crystal  symmetry  functional  remark  mixing energy relative to RbHPo and CsHPo in the Amm2 structure [meV per atom]
Cs3RbH4Po4  Imm2  r2SCAN+SOC  doubtful: it includes the strain energy of another functional's geometry  2.505